Simulation summary

With r2SCAN, we obtain for boron diffusing interstitially in CoSi [P2$_1$3, #198] (at the energy maximum along the 3D migration pathway, 3 Co and 1 Si around B, host Si pushed off regular sites) a minimum B-Co distance of 1.74 angstrom, a minimum B-Si distance of 1.85 angstrom, an off-center displacement of B from the vacancy at the nearest ideal Si site of 1.04 angstrom and a B jump distance of 2.83 angstrom.